Simulation summary

LDA predicts that Na2GeBr3Cl (Amm2) has a formation energy of -1.64 eV per atom.
LDA gives TaPt intermetallic (Cmcm) a formation energy of -0.58 eV per atom.
PET-MAD-S 1.6 (machine-learned potential) gives Mg2LaCdP3 (magnesium lanthanum cadmium phosphide) (P63/mmc) a formation energy of -0.96 eV per atom.
WC predicts that CsSnBr3 (R-3c) (remark: doubtful: it includes the strain energy of another functional's geometry) has a formation energy of -1.35 eV per atom.
LAK predicts that CSi9 (Imm2) (remark: doubtful: it includes the strain energy of another functional's geometry) has a formation energy of 0.13 eV per atom.
HSE06 predicts that SrAu2P (strontium gold phosphide) (I-4m2) (remark: doubtful: it includes the strain energy of another functional's geometry) has a formation energy of -0.68 eV per atom.
r2SCAN gives Ba3SiS4O (R3m) a formation energy of -2.19 eV per atom.
r²SCAN+rVV10 predicts that scheelite-type barium tungstate (I41/a) has a formation energy of -2.90 eV per atom. Experiment gives it a formation enthalpy of -407 kcal/mol (298 K).
PBEsol predicts that hexagonal zirconium monophosphide (P63/mmc) has a formation energy of -1.49 eV per atom.
PBEsol predicts that ScGa2Al3 intermetallic (P-4m2) has a formation energy of -0.25 eV per atom.
r²SCAN+SOC predicts that AlGa4N2Sb3 (R3m) has a formation energy of 0.11 eV per atom.
r2SCAN gives KCuC2 (potassium copper carbide) (P4/mmm) a formation energy of 0.17 eV per atom.
MS1 gives Mo6AlGe (molybdenum aluminum germanide) (Pm-3) a formation energy of -0.22 eV per atom.
MACE-MPA-0 (machine-learned potential) gives YCd5 intermetallic (F-43m) a formation energy of -0.09 eV per atom.
rVV10 gives Cu2ZnO4 (copper zinc oxide) (I41/amd) (remark: doubtful: it includes the strain energy of another functional's geometry) a formation energy of -0.87 eV per atom.
LDA gives MoNb5N6 (molybdenum niobium nitride) (P-62m) a formation energy of -1.42 eV per atom.
PET-MAD-S 1.6 (machine-learned potential) gives KRbCl2F2 (Cmcm) a formation energy of -2.03 eV per atom.
r²SCAN+D4 gives In4SSe3Te2 (R3m) (remark: doubtful: it includes the strain energy of another functional's geometry) a formation energy of -0.55 eV per atom.
MACE-MPA-0 (machine-learned potential) predicts that Ga5P3AsSb (R3m) has a formation energy of -0.32 eV per atom.
r²SCAN+rVV10 gives Co2SbAsTe2 (P21) a formation energy of -0.18 eV per atom.
LDA gives Ti3ZnGa3Ge2 (titanium zinc gallium germanide) (P-62m) (remark: doubtful: it includes the strain energy of another functional's geometry) a formation energy of -0.31 eV per atom.
MACE-MPA-0 (machine-learned potential) predicts that ordered AlAs0.25Sb0.75 (R3m) has a formation energy of -0.22 eV per atom.
MS2 gives rock-salt sodium fluoride (Fm-3m) (remark: doubtful: it includes the strain energy of another functional's geometry) a formation energy of -2.73 eV per atom. As measured, NaF (Fm-3m) has a formation enthalpy of -571 kJ/mol (298 K).
PBEsol+D3(BJ)-ATM predicts that Rb3YI6 (rubidium yttrium iodide) (R-3) (remark: doubtful: it relaxed to a cell whose proportions differ from the given one's by over 8%) has a formation energy of -1.80 eV per atom.
r2SCAN gives HfW2NbSi4 (Pmm2) a formation energy of -0.16 eV per atom.
r2SCAN predicts that TiIn3 (I4/mmm) has a formation energy of -0.13 eV per atom.
HSE06 gives ZrInSi2 (P4/mmm) a formation energy of -0.08 eV per atom.
LDA predicts that AgCuB2O4 (C2) (remark: doubtful: it includes the strain energy of another functional's geometry) has a formation energy of -1.69 eV per atom.
r²SCAN+rVV10+SOC predicts that SrAuZn2Sn (Imm2) has a formation energy of -0.47 eV per atom.
PBEsol predicts that MgGeAs2 (Pna21) has a formation energy of -0.23 eV per atom.
r2SCAN gives Fe2RuIn3 (P4/mmm) (remark: doubtful) a formation energy of 0.22 eV per atom.
r²SCAN+rVV10 predicts that Hf2Pt2Se7Te (Pm) (remark: doubtful: it includes the strain energy of another functional's geometry) has a formation energy of -0.89 eV per atom.